When a tellurium vacancy defect next to interstitial hydrogen (v_Te–H_i) in CdTe (q = -1) is calculated with r²SCAN (remark: the vacancy's electrons may be shared out unevenly), the Cd Bader charge averaged over 2 atoms located 2.2 Å from the center of the defect is 0.65 e, the Cd Bader charge averaged over 2 atoms located 2.8 Å from the center of the defect is 0.37 e, the Te Bader charge averaged over 4 atoms located 4.2 Å from the center of the defect is -0.60 e, the Te Bader charge averaged over 3 atoms located 4.3 Å from the center of the defect is -0.60 e, the net atomic charge from Bader analysis for one Te atom 4.4 Å from the center of the defect is -0.61 e and the Cd Bader charge averaged over 2 atoms located 4.9 Å from the center of the defect is 0.59 e.